When CsScS2 (space group P63/mmc) (at 6 GPa) is calculated with DFT-PBEsol, the static relative permittivity is 13.3.
When Sr2Au2MgO2Se2 (space group I4/mmm) is calculated with r2SCAN+D3(BJ)-ATM, the CBM effective mass is 0.15 m_0.